{"formula": "HfSiCSn", "sg": "P3m1, #156", "xc": "r2SCAN", "ΔEf [eV per atom]": 0.51}
{"formula": "ordered Hf1.5Ti0.5BiP", "sg": "P3m1, #156", "xc": "PET-OMAD-S (machine-learned potential)", "ΔEf [eV per atom]": -0.87}
{"formula": "TaSi", "sg": "P-6m2, #187", "xc": "RPA@r2SCAN", "ΔEf [eV per atom]": -0.25}
{"formula": "SnGe4", "sg": "Imma", "xc": "SOGGA", "remark": "doubtful: it includes the strain energy of another functional's geometry", "ΔEf [eV per atom]": 0.04}
{"formula": "ordered Mg0.5Hg0.5S", "sg": "I-42d, #122", "xc": "LDA", "remark": "doubtful: it includes the strain energy of another functional's geometry", "ΔEf [eV per atom]": -0.86}
{"formula": "TaPt8", "sg": "I4/mmm, #139", "xc": "r2SCAN", "ΔEf [eV per atom]": -0.44}
{"formula": "ZnSb2", "sg": "Pna21, #33", "xc": "LDA", "ΔEf [eV per atom]": 0.01}
{"formula": "Sc2AsN", "sg": "P4/mmm, #123", "xc": "r2SCAN", "ΔEf [eV per atom]": -1.35}
{"formula": "ordered Hf0.5Ti0.5Si2C3", "sg": "Cm, #8", "xc": "PBEsol", "ΔEf [eV per atom]": -0.09}
{"formula": "CaBe5P4", "sg": "P-3m1, #164", "xc": "PET-OMat-S (machine-learned potential)", "ΔEf [eV per atom]": -0.42}
{"formula": "YCuGe", "sg": "P63mc, #186", "xc": "MACE-MPA-0 (machine-learned potential)", "ΔEf [eV per atom]": -0.70}
{"formula": "Sc2ZrN3", "sg": "I4/mmm, #139", "xc": "PBEsol", "ΔEf [eV per atom]": -2.07}
{"formula": "ScPdSi", "sg": "Pnma, #62", "xc": "PBEsol", "ΔEf [eV per atom]": -1.04}
{"formula": "PbSnSTe", "sg": "P21/m", "xc": "LDA", "ΔEf [eV per atom]": -0.41}
{"formula": "AgAuInBS4", "sg": "I-4, #82", "xc": "PBEsol+D3(BJ)", "remark": "doubtful: it includes the strain energy of another functional's geometry", "ΔEf [eV per atom]": -0.34}
{"formula": "BaMg2As2", "sg": "Fddd, #70", "xc": "WC", "remark": "doubtful: it includes the strain energy of another functional's geometry", "ΔEf [eV per atom]": -0.90}
{"formula": "LaCuBN", "sg": "P4/nmm, #129", "xc": "mBEEF", "remark": "doubtful: it includes the strain energy of another functional's geometry", "ΔEf [eV per atom]": -0.84}
{"formula": "La2Ni2Al", "sg": "Immm, #71", "xc": "MS-B86bl", "ΔEf [eV per atom]": -0.41}
{"formula": "La2Au", "sg": "P-3m1, #164", "xc": "SCAN", "ΔEf [eV per atom]": -0.56}
{"formula": "LiTl2AlF6", "sg": "Fm-3m, #225", "xc": "WC", "ΔEf [eV per atom]": -2.69}
{"formula": "Ag3AsS4 (silver tetrathioarsenate)", "sg": "Pmn21, #31", "xc": "PET-MAD-S 1.6 (machine-learned potential)", "ΔEf [eV per atom]": -0.17}
{"formula": "KNa2Sb", "sg": "Fm-3m, #225", "xc": "rSCAN", "ΔEf [eV per atom]": -0.56}
{"formula": "Al3PAs2", "sg": "P3m1, #156", "xc": "SevenNet-l3i5 (machine-learned potential)", "ΔEf [eV per atom]": -0.54}
{"formula": "ZrPtGe", "sg": "P63mc, #186", "xc": "TM", "ΔEf [eV per atom]": -1.00}